Simulation summary

Crystal, Symmetry, System, Theory, Remark, Result
Sc2Bi2Sb2Te9, -, "neutral Te vacancy (site 3 of 9) in a sheet, 30-atom cell", MS1, doubtful, ionisation energy 4.7 eV
Nb3Ru4Cu, I4/mmm, "(100) surface, 11.0 Å film", HISS, doubtful: it includes the strain energy of another functional's geometry, surface energy per unit area 2.9 J/m^2
beta-magnesium molybdate, -, "Te-on-Mo substitution (TeMo) (site 1 of 2), substituted fraction x = 1/4", DFT-r2SCAN, -, strong-absorption edge at α = 10 × 10⁴ cm⁻¹ 4.408 eV; reflectance (589 nm) 11.79 %; refractive index at 589 nm 2.046; Im(ñ) at 589 nm 0.000; refractive index at 193 nm 1.887; Im(ñ) at 193 nm 0.594
cinnabar (mercury sulfide), -, "Mo-on-Hg substitution (MoHg), substituted fraction x = 1/12", r2SCAN+rVV10, doubtful, substitution energy E_sub 0.9 eV
Y10Ga3Bi3, P-62m, "Zr substituting for Y (next to 3 Bi, 2 Ga and 10 Y), 1 in 20", DFT-HSE06, -, substitution energy E_sub 0.9 eV
tetragonal tungsten digermanide, I4/mmm, "Au-on-W substitution (AuW), substituted fraction x = 1/9", DFT (LDA), -, density of electronic states g(E) within roughly 0.4 eV on either side of the Fermi level 0.265 states/eV per atom
wurtz-stannite Cu2CdSiS4, -, "Sb-on-Cd substitution (SbCd), substituted fraction x = 1/4", DFT-PBEsol, -, total magnetic moment per cell 1 μ_B; highest spin magnetic moment among all atomic sites 0.252 μ_B
ScAl2B3N6, P31m, -, DFT-PBEsol, -, V/N 9 A^3/atom